We ran GLLB-SC on AgBiS2 (silver bismuth sulfide) in R-3m, #166 (started as R-3m) and found that its theoretical Eg is 1.3 eV. As measured, AgBiS2 (phase not stated) has a band gap of 0.9 eV (reflectivity).